First-principles data

Compound & Symmetry & System & Method & Remark & Result \\
\hline
cubic AgIn$_2$ & Fm$\bar{3}$m & - & OFR2 & - & density of states within about 0.4 eV of the Fermi level 0.385 states/eV per atom \\
hexagonal NiTe & - & - & DFT (PBEsol) & - & density of states within about 0.4 eV of the Fermi level 0.622 states/eV per atom; highest zone-centre vibration of the computed cell 215.9 cm⁻¹ \\
trigonal Ti$_2$VRh$_9$ & P$\bar{3}$m1 & - & HSE06 hybrid DFT & - & density of states within about 0.4 eV of the Fermi level 0.499 states/eV per atom; highest zone-centre vibration of the computed cell 279.7 cm⁻¹; energy of mixing from TiRh3 and VRh3 in the Pm-3m structure -7.779 meV/atom \\
ordered Sr0.5Ca0.5YAu2Zn2 & #12 & +1.2% (001) biaxial strain & HISS & doubtful: the average over energy may be far from the value at the Fermi level itself, and can even change the other way & density of states within about 0.4 eV of the Fermi level 0.503 states/eV per atom \\
monoclinic WTlOI$_4$ & C2/m & - & r2SCAN meta-GGA & - & density of states within about 0.4 eV of the Fermi level 0.443 states/eV per atom \\
Cr4PtGaS8 & F-43m & - & HSE12s & doubtful: the run may have ended in a false, metastable or unconverged electronic or spin state & density of states within about 0.4 eV of the Fermi level 0.196 states/eV per atom; spin polarisation near the Fermi level -79.27 % \\
triclinic TaRuNiCu & P$\bar{1}$ & - & rev-vdW-DF2 & - & density of states within about 0.4 eV of the Fermi level 0.357 states/eV per atom \\
monoclinic Sc$_6$In$_3$PN$_2$ & C2/m & - & DFT (PBEsol) & - & density of states within about 0.4 eV of the Fermi level 0.461 states/eV per atom \\
cubic Zn$_3$IrSn$_8$ & Pm$\bar{3}$m & - & DFT (PBEsol) & - & density of states within about 0.4 eV of the Fermi level 0.503 states/eV per atom; elastic constant C11 84.80 GPa; elastic constant C12 54.14 GPa; elastic constant C44 -8.86 GPa \\
TiAg3 & P63/mmc & - & DFT (PBEsol) & - & density of states within about 0.4 eV of the Fermi level 0.997 states/eV per atom; spin polarisation near the Fermi level 17.89 %; largest spin moment on one atom 0.666 μB \\
orthorhombic V$_3$PdAu & Fmm2 & - & HSE06 hybrid DFT & - & density of states within about 0.4 eV of the Fermi level 0.567 states/eV per atom \\
tetragonal W$_8$SiGe$_3$ & P422 & - & DFT (PBEsol) & - & density of states within about 0.4 eV of the Fermi level 0.647 states/eV per atom; shear modulus (Hill average) 96.28 GPa; Young's modulus (Hill average) 258.5 GPa; elastic constant C11 373.0 GPa; elastic constant C12 257.4 GPa; elastic constant C13 202.1 GPa \\
monoclinic LiScPt & P2$_1$/m & - & r²SCAN+SOC & - & density of states within about 0.4 eV of the Fermi level 0.510 states/eV per atom \\
monoclinic Cu$_2$GeSeTe$_2$ & Cm & - & HSE12s+SOC & - & density of states within about 0.4 eV of the Fermi level 0.137 states/eV per atom \\
Si3C & P3m1 & - & DFT (PBEsol) & - & density of states within about 0.4 eV of the Fermi level 0.226 states/eV per atom \\
monoclinic AgS & C2/m & - & r2SCAN meta-GGA & - & density of states within about 0.4 eV of the Fermi level 0.352 states/eV per atom; highest zone-centre vibration of the computed cell 307.4 cm⁻¹ \\
monoclinic La$_2$AlGa & Pm & - & DFT-LDA & - & density of states within about 0.4 eV of the Fermi level 1.081 states/eV per atom; energy of mixing from LaGa and LaAl in the Cmcm structure -7.606 meV/atom \\
tetragonal AuSn & I4/mmm & - & HSE06 hybrid DFT & - & density of states within about 0.4 eV of the Fermi level 0.414 states/eV per atom \\
CaGa2 & P63/mmc & - & DFT-LDA & - & density of states within about 0.4 eV of the Fermi level 0.156 states/eV per atom \\
orthorhombic Mg$_3$La$_2$Ag & Pmm2 & - & rSCAN & - & density of states within about 0.4 eV of the Fermi level 0.785 states/eV per atom \\
TiNb2Co6Ga3 & Immm & - & DFT (PBEsol) & - & density of states within about 0.4 eV of the Fermi level 0.540 states/eV per atom; spin polarisation near the Fermi level 34.41 %; shear modulus (Hill average) 90.51 GPa; Young's modulus (Hill average) 237.7 GPa; highest zone-centre vibration of the computed cell 275.7 cm⁻¹; largest spin moment on one atom 0.883 μB \\
tetragonal HfRh$_2$Ga & I4/mmm & - & vdW-DF-C09 & - & density of states within about 0.4 eV of the Fermi level 0.570 states/eV per atom \\
tetragonal HfPt & P4/nmm & - & r2SCAN meta-GGA & - & density of states within about 0.4 eV of the Fermi level 0.714 states/eV per atom \\
monoclinic Cu$_2$GeTe$_3$ & Cm & - & optPBE-vdW & - & density of states within about 0.4 eV of the Fermi level 0.297 states/eV per atom \\